Calculated properties

[DFT-PBEsol] CaScCu2Ga2(11-20) (P-3m1), 4.3-Å-thick slab: D(E) averaged from about 0.2 eV below to about 0.2 eV above E_F = 0.680 states/eV per atom
[DFT (LDA)] Ga6AlAs7 (Imm2), neutral gallium-on-arsenic antisite defect (Ga_As) (site 3 of 4), 28-site supercell, all Δμ = 0 relative to the elemental phases (remark: doubtful: it includes the strain energy of another functional's geometry): ΔE_f = 1.91 eV
[DFT-PBEsol] EuCdSn (P63mc), (10-10) surface, 12.7 Å film: average nearest-neighbor distance ⟨d_NN⟩ = 3.030 Å, film thickness t from the outermost nuclear positions = 11.51 Å, minimum nearest-neighbour distance = 2.876 Å
[MGGAC] H4MnPO5F (P-1), substitutional chromium impurity at the manganese site (Cr_Mn), 1 out of 4: total magnetic moment per cell = 18.98 Bohr magnetons, largest local magnetic moment (spin contribution) = 4.632 Bohr magnetons
[MACE-MPA-0 (machine-learned potential)] half-Heusler YPdBi (F-43m), neutral Y-on-Bi antisite, 24-atom cell, from the pure elements: ΔE_f = 2.33 eV
[DFT-HSE06] Li4ZnN2(11-20) (R-3m), 7.2-Å-thick slab: average nearest-neighbor distance ⟨d_NN⟩ = 1.916 Å, film thickness t from the outermost nuclear positions = 5.511 Å, minimum nearest-neighbour distance = 1.832 Å
[DFT-r2SCAN] AgPbAsS3 (P21/c), I substituting for S (3-fold site), 1 in 12: calculated E_LUMO − E_HOMO = 0.000 eV
[DFT-r2SCAN] YTiNO2 (I212121), As substituting for N, 1 in 8: substitutional energy = 4.64 eV
[DFT-PBEsol] Ga2SSe2(010) (Cm), 9.4-Å-thick slab: IP = 5.65 eV
[DFT-r2SCAN] MgSc14Hf (P4/mmm), neutral interstitial scandium (Sc_i), 32-site supercell, all Δμ = 0 relative to the elemental phases: ΔE_f = 1.96 eV
[DFT-r2SCAN] ordered Zr0.625Ti0.375Se (Cm): density = 6.529 g cm⁻³, average nearest-neighbor distance ⟨d_NN⟩ = 2.658 Å, unit cell dimension a = 12.86 Å, b = 7.068 Å, c = 9.411 Å, interaxial angle β in the conventional cell = 132.9 deg
[GAM] LaCoIrGe2 (I-4m2), (100) surface, 4.1 Å film: D(E) averaged from about 0.2 eV below to about 0.2 eV above E_F = 0.758 states/eV per atom